{"compound": "HfO2", "space_group": "Pca21", "system": "interstitial Cu", "method": "DD-RSH-CAM", "minimum Cu–O interatomic distance in charge state +3 [angstrom]": 1.77, "minimum Cu–O interatomic distance in charge state +2 [angstrom]": 1.85, "minimum Cu–O interatomic distance in charge state +1 [angstrom]": 1.89, "minimum Cu–O interatomic distance in charge state -1 [angstrom]": 2.01}